Simulation summary

C2H10Ga2Ge4N2O12 (P-1, triclinic); r2SCAN+rVV10; hull distance 56 meV per atom; E_coh per atom 4.49 eV atom⁻¹; D_calc 3.51 g/cm3